First-principles data

| crystal | system | functional | remark | transition level above valence band of amorphous Hf0.5Zr0.5O2 (+1/-1) [eV] |
|---|---|---|---|---|
| near-interfacial H_i defect in an a-Hf0.5Zr0.5O2/a-SiO2 stack | 1.3 Å into the amorphous SiO2 from interface 1, bonded to 1 O at charge +1, bonded to 1 Si at charge -1 | r2SCAN meta-GGA | one site in one model; its depth differs with its charge; the same calculation in HSE06 missed its lab check | 2.96 |